First-principles data

r²SCAN+rVV10 predicts that the (101) surface of Ag3GeTe4 in I-42m has an E_surf of 0.40 J m-2.